Calculated properties

cubic boron nitride, S–vacancy defect pair (S<sub>N</sub>–V<sub>N</sub>), charge +1, spin 1/2, about Cs symmetry, nucleus: B with 4 N at 1.55 to 1.56 Å, 2.48 Å from the atom with the most spin, mean of 3 alike
functional: PBEsol on HSE06 geometries
remark: a lower, rearranged state exists
a<sub>iso</sub>(¹¹B): 7.55 MHz
dipolar hyperfine coupling T of ¹¹B (A∥ = a<sub>iso</sub> + 2T): 0.98 MHz
e²qQ/h for ¹¹B: 0.26 MHz
net unpaired spin inside the atomic Voronoi polyhedron: 0.008 electrons

OH-covered a-InGaZnO<sub>4</sub> with 6.9 OH sites per nm², reaction O-H* + ZrCp(NMe2)3 → O-Zr(C5H5)(NMe2)2* + HNMe2 (first ligand exchange), A<sub>cell</sub> = 1.16 nm²
functional: r2SCAN+rVV10
remark: one patch of a glass that a learned potential made
TS bond length of the new H-N bond: 1.35 angstrom
TS bond length of the new Zr-O bond: 2.08 angstrom
TS bond length of the scissile O-H bond: 1.18 angstrom
TS bond length of the scissile Zr-N bond: 2.28 angstrom
imaginary wavenumber of the transition state (lower limit): 1123 cm-1

Hf-O bond of Hf(OH)<sub>3</sub>-OY(OH)<sub>2</sub>(H<sub>2</sub>O) (model cluster of doped or mixed HfO<sub>2</sub>) cleaved in water by HF, 3 extra explicit H2O, [etchant] = 1 M, incoming ligand coordinates to the metal first
functional: r2SCAN-D4/SMD//B3LYP-D4
remark: this method missed its lab check; the change with temperature is unreliable; a structure keeps a stray imaginary mode; the metal has fewer neighbors than in many solids, so may react far more easily than its film; the metal may hold too few waters; ωB97M-V's barriers on metals are below measured ones; forms with a further bridge, which can be much lower, were left out
base-10 logarithm of the per-bond Eyring rate in s⁻¹ at 80 °C and an etchant concentration of 1 mol L⁻¹: 5.4

amorphous In-Zn oxide (In:Zn = 1:2), O atom (neighbours Zn at 1.96 Å (which has 4 O), Zn at 1.99 Å (4 O), In at 2.17 Å (6 O), In at 2.21 Å (5 O); 2.61 Å from the defect) at interstitial H (charge -1; as H on metal; nearest metals Zn at 1.8 Å, In at 2.0 Å, Zn at 2.8 Å, Zn at 3.0 Å and In at 3.0 Å)
functional: DFT-r2SCAN
remark: not checked against measurements; a learned potential made the glass; usually not the lowest form at this charge; without the cell's charged background, about 0.2 eV higher per unit of positive charge; with the core hole its sign may differ
initial-state O 1s binding energy relative to the average for oxygen in the defect-free film: -0.53 eV
O 1s binding energy shift in the initial-state approximation, relative to the same atom without the defect: -0.36 eV

gaseous GeHFCl2, name: dichlorofluorogermane
functional: binary-encounter-Bethe (BEB) theory on G0W0 levels//ωB97X-D3(BJ)
remark: not checked against measurements
electron energy at which the ionization cross section peaks: 76 eV

non-crystalline In–Ga–Zn oxide with [In]:[Ga]:[Zn] = 2:3:1, Ga atom (bonded to 4 O; 3.88 Å from the defect) at an O vacancy holding one H (charge +1; as H on metal; the missing O was bonded to 2 In and 2 Ga; nearest metals Ga at 1.9 Å, Ga at 2.2 Å, In at 2.4 Å, In at 2.4 Å and Zn at 3.5 Å)
functional: LAK on r2SCAN geometries
remark: such values missed their lab check; a learned potential made the glass
gallium-71 quadrupolar coupling C_Q: 15.0 MHz

Ir(111), with a quarter layer of O in fcc hollows (2×2), O atom (bonded to C, and to 2 Ir of the surface) of intact adsorbed HCHO, coverage 0.98 per nm²
functional: PBEsol ΔSCF on r2SCAN+rVV10 geometries
remark: not checked against measurements; at best metastable, as a reacted form is lower
ΔBE(O 1s) vs. O bonded to C in HCHO(g) (adsorbate-free surface work function Φ added): -3.10 eV

single Rh adatom on Co_1ML/Rh(111) (pseudomorphic)
functional: RPBE
remark: the same calculation in r2SCAN+rVV10 missed its lab check on metal adatoms; it's partly embedded in the top layer; the added element's arrangement is assumed
ΔE<sub>ads</sub> from the free atom (negative = exothermic): -4.418 eV

CdSe (cadmium selenide) in P6<sub>3</sub>mc, cleavage along the (10-10) plane, wurtzite phase, interplanar distance 2.50 Å at the cut, each surface terminated by Cd and Se
functional: DFT-r2SCAN
dangling-bond density of the as-cut surface: 6.5 per nm²
elastic stiffness C′_33 (x′_3 along the plane normal): 72 GPa

transition state of the gas-phase ligand exchange W((CH3)3CN)2(N(CH3)2)2 + Si2H6 → WH((CH3)3CN)2(N(CH3)2) + CH3N(CH3)SiH2SiH3, reaction path with 2S+1 = 1
functional: ωB97X-D3(BJ)
absolute value of the imaginary frequency: 25 cm-1
length of the additional W-Si bond between the two reactants: 2.89 angstrom
order of the additional tungsten-silicon bond between the two reacting species from Mayer analysis: 0.18
Hirshfeld charge of the first reactant fragment: 0.21 e

the reaction SiHCl3* → SiCl3* + H* on Ni-terminated δ-Ni2Si(100) (axes b < a < c) precovered with 2.9 PF3 per nm², 1.05 nm² cell
functional: optB88-vdW//rev-vdW-DF2
remark: not checked against measurements; the layer rearranges into a higher form than its reference, and a lower one may exist; an adsorbed state may be short-lived; it may split as it lands
reaction energy E<sub>rxn</sub>, non-interacting separate adsorbates: -0.49 eV

wurtzite GaN in P63mc, As on N's site next to F on N's site, net spin 1 μB at charge +1 and 0 μB at charge 0
functional: DFT-HSE06
remark: one charge is never the lowest (negative U)
offset ΔQ of the potential energy curve minima for charge states +1 and 0: 3.15 amu^½ Å
ΔR<sub>max</sub> between charge states +1 and 0: 0.30 angstrom

alpha-cristobalite SiO<sub>2</sub> (101) surface carrying 4.9 × 10¹⁴ single silanols/cm², band of the Hf-O stretch of OH bonded to Hf (mixed with the bend of OH bonded to Hf; the higher in wavenumber of 2 such; one mode per cell) at the reacting site before the step Hf-O-H* + HfCl4 → Hf-O-HfCl3* + HCl (earlier: HfCl4 binds at O-H and loses Cl as HCl, then H2O replaces the grafted group's Cl with OH, releasing HCl (three times)), 1.6 nm² per periodic cell
functional: rev-vdW-DF2
remark: not checked against measurements; less sure, as it couples to atoms that were held
integrated IR absorption intensity per cell, polarised along the surface normal: 0.7 km/mol

NbSi<sub>2</sub> (niobium disilicide) in P6<sub>2</sub>22, Sb-on-Nb substitution
functional: RPBE on r2SCAN geometries
remark: not checked against measurements
dissolution energy of Sb with elemental bulk Sb and Nb as reference states: 5.59 eV

gas-phase ligand exchange ScCp2Cl + AlH3 → ScHCpCl + AlH2Cp
functional: collision-limit rate theory on PBE0-D3(BJ)//ωB97X-D3(BJ)
remark: not checked against measurements; no saddle was found, and the real rate may be far lower; the pair may be trapped as a complex
upper limit to log₁₀ k at 100 °C (high-pressure limit, k in cm³ molecule⁻¹ s⁻¹): -25.5
upper limit to log₁₀ k at 200 °C (high-pressure limit, k in cm³ molecule⁻¹ s⁻¹): -21.6
upper limit to log₁₀ k at 300 °C (high-pressure limit, k in cm³ molecule⁻¹ s⁻¹): -19.1
upper limit to log₁₀ k at 400 °C (high-pressure limit, k in cm³ molecule⁻¹ s⁻¹): -17.3

Si in Fd-3m, ordered alloy with N on 1 of 16 Si sites, neutral Si15N cell of symmetry R3m, in tension along [111], other stresses relaxed
functional: DFT-r2SCAN
remark: not checked against measurements; run without spin, though a magnetic state lies lower at the highest stress; the cell distorts with no load, and only one orientation of that was followed; earlier instabilities weren't tested
tensile σ<sub>ideal</sub> (first true-stress peak): 17.7 GPa
engineering tensile strain at peak stress: 17.5 %
relative change in theoretical tensile strength σ<sub>th</sub> vs. the pure host: -17.3 %

non-crystalline In–Ga–Zn oxide with [In]:[Ga]:[Zn] = 1:1:4, O atom (bonded to 4 Zn; 3.71 Å from the defect) at an O vacancy holding one H (charge +1; as H on metal; the missing O was bonded to 1 Ga and 2 Zn; nearest metals Ga at 1.8 Å, Zn at 2.1 Å, Zn at 2.8 Å, Zn at 3.2 Å and Zn at 3.3 Å)
functional: HSE06 on r2SCAN geometries
remark: such values missed their lab check; a learned potential made the glass
¹⁷O quadrupolar coupling constant C_Q: -2.25 MHz

amorphous TiSi2O6, one Ne atom, at one cell's bottleneck, in a ring of 3 Ti, 3 Si and 6 O atoms, centred 2.17 Å from the nearest atom of the undisturbed glass, closest contact Ne to O 2.45 Å
functional: rev-vdW-DF2 on r2SCAN+rVV10 geometries
remark: not checked against measurements; a learned potential made the glass
overall permeation barrier along the optimal minimum-energy path (MEP) through the glass, referenced to the isolated gas species: 0.63 eV
overall diffusion barrier along the optimal minimum-energy path (MEP) through the glass, referenced to the lowest-energy site: 0.74 eV

gaseous Ga(tBu), name: (tert-butyl)gallium
functional: binary-encounter-Bethe (BEB) theory on G0W0 levels//ωB97X-D3(BJ)
remark: not checked against measurements
electron-impact ionisation rate coefficient for Maxwellian electrons at kT = 2 eV: 9.4e-16 m³/s
electron-impact ionisation rate coefficient for Maxwellian electrons at kT = 3 eV: 5.3e-15 m³/s
electron-impact ionisation rate coefficient for Maxwellian electrons at kT = 5 eV: 2.7e-14 m³/s
electron-impact ionisation rate coefficient for Maxwellian electrons at kT = 10 eV: 1.2e-13 m³/s

reaction Ru(hfac)2(CO)2* → Ru(CF3C(O)CC(CF3)O)(hfac)(CO)2* + H* on Ru(0001) precovered with 15.7 Zn per nm², 1.59 nm² cell, hfac: hexafluoroacetylacetonate
functional: rev-vdW-DF2
remark: this method missed its lab check on clean surfaces' barriers; the barrier may be too high, as the path starts above the reactants' lowest state
E<sub>a</sub> from the adsorbed reactant: 2.57 eV
transition-state energy referenced to the vapor-phase reactant: 2.12 eV

amorphous indium zinc oxide with an atomic In:Zn ratio of 1:5, Zn atom (bonded to 4 O; 2.92 Å from the defect) at interstitial H (charge -1; as H on metal; nearest metals In at 1.8 Å, Zn at 2.7 Å, In at 2.8 Å, Zn at 2.9 Å and Zn at 2.9 Å)
functional: LAK on r2SCAN geometries
remark: such values missed their lab check; a learned potential made the glass; usually not the lowest form at this charge; includes a lasting rearrangement of the glass
⁶⁷Zn quadrupole coupling constant (C_Q): 24.1 MHz

4H-silicon carbide, P–C defect pair (P<sub>Si</sub>–C<sub>i</sub>), charge-state-specific ground-state geometry
functional: DD-r2SCAN
remark: not checked against measurements
defect relaxation volume for q = 0: 9.7 Å^3
formation energy sensitivity to equibiaxial tensile strain in the (001) plane for the defect with charge 0, ∂E<sub>form</sub>/∂ε: -374 meV/%
dE_f/dε for uniaxial stress ∥ [100] (ε > 0 in tension, q = 0, min. over orientations): -235 meV/%
strain derivative of the defect formation energy for uniaxial stress along [100] (tensile strain positive), charge state 0, maximum over defect orientations: 22 meV/%

m-zirconium oxide, Si–Si defect pair (Si<sub>Zr</sub>–Si<sub>Zr</sub>), charge -1, spin 1/2, about C1 symmetry, nucleus: Zr with 7 O at 2.07 to 2.26 Å, 3.37 Å from the atom with the most spin
functional: DFT-HSE06
remark: not checked against measurements; this charge is never the stable one
C<sub>Q</sub>(⁹¹Zr): -18.1 MHz
asymmetry parameter η: 0.50

bare β-Ga2O3(010), C atom (in C6H16NSi; bonded to 3 H and C; one of 4 alike) of reacted SiH3(NiPr2) (split into C6H16NSi (on Ga and O) and H (on Ga)), coverage 0.73 per nm²
functional: PBEsol ΔSCF on r2SCAN+rVV10 geometries
remark: not checked against measurements; the surface is metastable, as it has a lower form; other products may be lower
chemical shift ΔE<sub>b</sub> of the carbon 1s binding energy relative to carbon bonded to 3 hydrogen atoms and to carbon in SiH<sub>3</sub>(NiPr<sub>2</sub>) vapour: 0.44 eV

amorphous indium zinc oxide with an atomic In:Zn ratio of 2:1, H atom (neighbours Zn at 1.74 Å (which has 3 O), In at 1.85 Å (4 O); nearest O at 2.65 and 2.78 Å) at interstitial H (charge -1; as H on metal; nearest metals Zn at 1.7 Å, In at 1.9 Å, Zn at 2.8 Å, Zn at 3.0 Å and Zn at 3.4 Å)
functional: DFT-r2SCAN
remark: such values missed their lab check, which had only other elements; a learned potential made the glass; usually not the lowest form at this charge; includes a lasting rearrangement of the glass
²H C_Q: 0.063 MHz
electric field gradient asymmetry parameter: 0.26

amorphous In-Ga-Zn oxide (In:Ga:Zn = 3:2:1), O atom (bonded to 2 Ga and 1 Zn; 3.36 Å from the defect) at interstitial H (charge +1; as a hydroxyl; nearest metals Zn at 2.4 Å, Ga at 2.5 Å, Zn at 2.5 Å, In at 2.9 Å and In at 3.1 Å)
functional: HSE06 on r2SCAN geometries
remark: such values missed their lab check; a learned potential made the glass
¹⁷O quadrupolar coupling constant C_Q: 5.35 MHz

non-crystalline In–Ga–Zn oxide with [In]:[Ga]:[Zn] = 1:2:1, Zn atom (bonded to 3 O; to 4 O without the defect; 2.60 Å from the defect) at interstitial H (charge -1; as H on metal; nearest metals Ga at 1.6 Å, Zn at 2.2 Å, Zn at 2.6 Å, Ga at 3.1 Å and Ga at 3.2 Å)
functional: DFT-r2SCAN
remark: not checked against measurements; a learned potential made the glass; usually not the lowest form at this charge; includes a lasting rearrangement of the glass; without the cell's charged background, about 0.2 eV higher per unit of positive charge; with the core hole its sign may differ
initial-state Zn 1s binding energy relative to the average for zinc in the defect-free film: 0.33 eV
Zn 1s binding energy shift in the initial-state approximation, relative to the same atom without the defect: 0.23 eV

subsurface N migration toward the (100) surface of Mo, N areal density 1.3 nm⁻², from the energetically preferred site 2.15–4.3 Å below the surface to that in the top 2.15 Å
functional: BEEF-vdW on rescaled rev-vdW-DF2 geometries
remark: the same calculation in rev-vdW-DF2 missed its lab check
energy barrier for the entire pathway, neglecting zero-point vibrational energy: 0.90 eV

polar Pca2_1 Hf<sub>0.5</sub>Zr<sub>0.5</sub>O<sub>2</sub>(001) slab between the (110) faces of two niobium electrodes shorted together, 8 cation planes thick, ordered alloy, bcc Nb strained to fit the film, abrupt single-domain model, polarization counted from cubic fluorite, polarized from bottom to top, with one O moved from the film's outermost layer into the electrode at the top interface, one per 79 Å², neutral cell, planes counted from the interface that the polarization points away from
functional: r2SCAN+rVV10
remark: not checked against measurements
average Bader charge of the cations in cation plane 1: 2.35 e
average Bader charge of the cations in cation plane 2: 2.67 e
average Bader charge of the cations in cation plane 3: 2.67 e
average Bader charge of the cations in cation plane 4: 2.67 e
average Bader charge of the cations in cation plane 5: 2.67 e
average Bader charge of the cations in cation plane 6: 2.67 e

threefold-coordinated Ge atom with one dangling bond and three Ge neighbours, near the interface between HfO<sub>2</sub> and Ge(001), 0.7 Å into the Ge from interface 2, the lower (001) face of Ge against HfO2, total charge 0, reaction: Ge-H + H′2 → Ge-H′ + HH′
functional: RPBE
remark: one path at one site in one model; an end point may not be fully relaxed; the path dips below its start; not checked against measurements
energy change of the reaction (products minus reactants): 0.00 eV

reaction Si<sub>3</sub>H<sub>8</sub>* → SiH<sub>3</sub>SiH<sub>2</sub>SiH<sub>2</sub>* + H* on Si-terminated NiSi<sub>2</sub>(111) precovered with 1.7 PF<sub>3</sub> per nm², slab cell with a surface area of 1.15 nm²
functional: rev-vdW-DF2
remark: not checked against measurements; an adsorbed state may be short-lived
reaction energy E<sub>rxn</sub>, non-interacting separate adsorbates: -0.72 eV

amorphous indium gallium oxide with an atomic In:Ga ratio of 1:5, O atom (bonded to 1 In and 2 Ga; to 1 In and 1 Ga without the defect; 2.56 Å from the defect) at an O vacancy (charge 0; the missing O was bonded to 4 Ga; nearest metals Ga at 1.5 Å, Ga at 2.0 Å, Ga at 2.3 Å, Ga at 2.4 Å and Ga at 3.3 Å)
functional: HSE06 on r2SCAN geometries
remark: such values missed their lab check; a learned potential made the glass
¹⁷O quadrupolar coupling constant C_Q: 6.06 MHz